crystal; symmetry; theory; remark; E_mix (ref. Sb2S3 and P2S3, both Pnma) [meV/atom]
Sb7PS12; Pm, #6; PET-OMAD-S (machine-learned potential); doubtful: it includes the strain energy of another functional's geometry; 16.44